Compound & Space group & System & Theory & Theoretical lowest direct band-gap energy E$_{dir}$ [eV] \\
\hline
orthorhombic ordered In$_{0.2}$Ga$_{0.2}$Al$_{0.6}$P & Imm2 & (1 0 0) slab, film 7.8 angstroms in thickness & r2SCAN & 2.014 \\
MgHf$_2$O$_5$ & Cmcm & (001)-oriented surface, 10.4 Å film & PBEsol & 3.744 \\